Ca3VN3 (No. 63), electron transport
functional: r2SCAN with spin–orbit coupling
remark: The undoped crystal's own electrons and holes change the coefficient by 10 μV/K or more up to 10¹⁹ per cm³ at 900 K, and the second set's often at heavier doping and lower temperature too. Those values hang on the gap, and on giving electrons and holes the same relaxation time. r2SCAN usually makes a gap too narrow. HSE06 gives these bands a gap of 1.89 eV
thermoelectric power at 900 K and a carrier density of 1e+18 cm⁻³: -266 μV K⁻¹
thermoelectric power at 900 K and a carrier density of 1e+19 cm⁻³: -532 μV K⁻¹
thermoelectric power at 900 K and a carrier density of 1e+20 cm⁻³: -354 μV K⁻¹
thermoelectric power at 900 K and a carrier density of 1e+21 cm⁻³: -178 μV K⁻¹